First-principles data

* CrZn8 (I4/mmm): optB86b-vdW N(E) within ~0.4 eV of E_F 0.342 states/eV per atom, degree of spin polarisation around E_F 1.86 %, largest local magnetic moment (spin contribution) 3.051 Bohr magnetons
* BaCaCuBiO5 (P4mm): GAM N(E) within ~0.4 eV of E_F 0.222 states/eV per atom, largest local magnetic moment (spin contribution) 0.000 Bohr magnetons
* Ba2PtZn2 (C2/m), Pd at the Pt position, 1 in 6: N12 N(E) within ~0.4 eV of E_F 0.650 states/eV per atom
* SnSb11 (P3m1): r2SCAN+SOC N(E) within ~0.4 eV of E_F 0.236 states/eV per atom
* Sr2Pt4AlGe3 (P-4m2): PBEsol N(E) within ~0.4 eV of E_F 0.546 states/eV per atom
* Sc2MnPd9 (P4/mmm), Hf at the Sc position, 1 in 4: r2SCAN+rVV10 N(E) within ~0.4 eV of E_F 0.676 states/eV per atom, degree of spin polarisation around E_F -1.48 %, net μ_spin per cell 9.476 Bohr magnetons, largest local magnetic moment (spin contribution) 4.309 Bohr magnetons
* Co2FeSi (Fm-3m), Na substituting for Co, 1 in 16: PBEsol N(E) within ~0.4 eV of E_F 0.996 states/eV per atom, degree of spin polarisation around E_F -63.31 %, net μ_spin per cell 40.34 Bohr magnetons, largest local magnetic moment (spin contribution) 2.716 Bohr magnetons
* TiCoAl (I4mm), neutral Ti vacancy, 27-atom cell: r2SCAN+rVV10 N(E) within ~0.4 eV of E_F 0.806 states/eV per atom
* HfZrTa2Ge2 (I4mm), V substituting for Ta, 1 in 10: PBEsol N(E) within ~0.4 eV of E_F 0.493 states/eV per atom
* NbFeB4 (P6/mmm), Ni at the Fe position, 1 in 4: HSE06 N(E) within ~0.4 eV of E_F 0.208 states/eV per atom
* Ti2V3Fe (R-3m), Nb at the Ti position, 12.5% Nb: r2SCAN+rVV10 N(E) within ~0.4 eV of E_F 0.857 states/eV per atom
* TiMo3S6Se2 (Pm): HSEsol N(E) within ~0.4 eV of E_F 0.201 states/eV per atom
* Sr2Cu3InSn4 (C222), La substituting for Sr, 1 in 6: r2SCAN+SOC N(E) within ~0.4 eV of E_F 0.287 states/eV per atom
* RbMnAs (P4/nmm), neutral As vacancy, 24-atom cell: optB88-vdW (remark: doubtful: this method may have relaxed the cell to another structure than the given one) N(E) within ~0.4 eV of E_F 0.508 states/eV per atom, degree of spin polarisation around E_F -1.62 %, net μ_spin per cell 0.590 Bohr magnetons, largest local magnetic moment (spin contribution) 3.560 Bohr magnetons
* ZrSc3N4 (Pm-3m), C at the N position (next to 6 Sc), 1 in 16: rVV10 (remark: doubtful) N(E) within ~0.4 eV of E_F 0.144 states/eV per atom
* TaWSe3Te (Imm2), neutral Se-on-Te antisite defect, 24-atom cell: LDA N(E) within ~0.4 eV of E_F 0.416 states/eV per atom